crystal & space group & case & functional & remark & result \\
\hline
amorphous InGaZnO4 of low density (4.75 g/cm³) & - & O atom (bonded to 2 Ga and 1 Zn; 3.43 Å from the defect) at an O vacancy (charge +2; the missing O was bonded to 3 In; nearest metals In at 2.2 Å, In at 2.3 Å, In at 2.6 Å, Ga at 3.3 Å and Zn at 3.7 Å) & r2SCAN & such values missed their lab check; a learned potential made the glass; includes a lasting rearrangement of the glass & quadrupole coupling C_Q of ¹⁷O 5.86 MHz; field-gradient asymmetry η 0.31 \\
α-quartz SiO2 & P3221 & C on O's site next to interstitial Cu, charge +1, spin 1, about C1 symmetry, nucleus: O with 2 Si at 1.60 to 1.62 Å, 2.84 Å from the atom with the most spin & HSE06 & the ground state is unsure & principal ¹⁷O hyperfine value (smallest in size) -0.64 MHz; principal ¹⁷O hyperfine value (middle in size) -1.35 MHz; principal ¹⁷O hyperfine value (largest in size) -7.65 MHz; core-polarization part of the isotropic ¹⁷O hyperfine coupling 1.92 MHz \\